rhombohedral Ga5PAs3Sb in R3m; r²SCAN (remark: without LO-TO splitting); maximum zone-center phonon frequency (no LO-TO splitting): 360 cm^-1